First-principles data

At the PBEsol level, substitutional Br on the N site in delta1-MoN (Br doping level: 5.56%) shows a DOS within ~0.4 eV of E_F of 0.558 states/eV per atom.
At the PBEsol level, a neutral Ge-site vacancy in Ge1 Hf2 Sb1 (No. 194) (32-atom supercell) shows a DOS within ~0.4 eV of E_F of 0.515 states/eV per atom.
According to r2SCAN, Au1 Ga6 Ru5 (No. 71) has a DOS within ~0.4 eV of E_F of 0.415 states/eV per atom.
According to r²SCAN+rVV10, neutral Al on the Ca site in Al1 Ca1 Pt2 Sc1 (No. 119) (25-atom supercell, elemental reference states) (remark: doubtful: it includes the strain energy of another functional's geometry) has a formation energy of 1.69 eV.
At the HSE06 level, Al1 N3 Sc1 Y1 (No. 8) shows an elastic-constant Debye temperature T_D of 700.2 K.
At the PET-OMat-S (machine-learned potential) level, Cu2 Ge1 S2 Te1 (No. 44) shows a lowest zone-centre optic mode frequency (negative when imaginary) of 65.27 cm⁻¹.
According to AM05, a neutral S vacancy in Cd2Zn3STe4 (Cm) (40-atom cell) has a computed width of the largest electronic gap close to E_F of 0.918 eV and a computed ε(lowest unoccupied) − ε(highest occupied) of 0.918 eV.
According to PBEsol, substitutional Al on the Si site in Co9 Si2 Y1 (No. 141) (on 1 of 4 sublattice sites) has a DOS within ~0.4 eV of E_F of 1.207 states/eV per atom, a spin polarization P close to the Fermi level of -41.02 %, a net spin magnetic moment per cell of 18.61 Bohr magnetons and a largest local magnetic moment (spin contribution) of 1.150 Bohr magnetons.
At the WC level, Cd1 Hg2 Mg1 Te4(11-20) surface (No. 160) (4.6 Å thick film) shows an electron affinity (EA) of 3.22 eV.
At the LDA level, Cl2 Cs1 F1 Hg1(010) surface (No. 11) (9.0 Å thick film) (remark: doubtful: the cells may differ in a second way, such as a distortion that only some of them made, so their differences needn't come from the stated change) shows an ionization potential of 6.32 eV.
According to optB88-vdW, substitutional Nb on the Mo site (next to 2 Mo and 6 Ta) in Mo3 Ta5 (No. 25) (on 1 of 12 sublattice sites) (remark: doubtful: it includes the strain energy of another functional's geometry) has a ΔE_sub of 0.36 eV.
At the r²SCAN+D3(BJ)-ATM level, a neutral As-site vacancy (site 1 of 4) in Al7 As4 Ga1 Sb4 (No. 160) (48-atom supercell) shows a net spin magnetic moment per cell of 1 Bohr magnetons and a largest local magnetic moment (spin contribution) of 0.125 Bohr magnetons.